Simulation summary

Compound & Symmetry & System & Functional & Result \\
\hline
γ′-Ni3Al & Pm-3m & Pb substituting for Ni, 8.33% Pb & DFT-r2SCAN & mean distance from the doped site to its 12 nearest neighbours 2.653 Å; change in volume per atom 7.474 % \\
Cd$_{2}$SPo & I-42d, #122 & (110) surface, 6.7 Å thick & optB88-vdW & ionization energy 5.2 eV \\